DFT results

According to GGA-PBEsol, randomly distributed Ga_Cu substitutional defects in cubic copper (Cu) (Fm-3m) (defect-to-lattice-site ratio 2.9:100) has a shortest Ga–Ga distance of 2.69 Å, a shortest Ga–Cu distance of 2.47 Å and a shortest Cu–Cu distance of 2.48 Å.

According to GGA-PBEsol, randomly placed Ga atoms on Si sites in TiSi2 (Fddd) (11.9 per 100 lattice sites, or 18% of the Si sites) has a shortest Ga–Ga distance of 2.59 Å, a shortest Ga–Ti distance of 2.54 Å, a shortest Ga–Si distance of 2.53 Å, a shortest Ti–Ti distance of 3.05 Å, a shortest Ti–Si distance of 2.49 Å and a shortest Si–Si distance of 2.48 Å.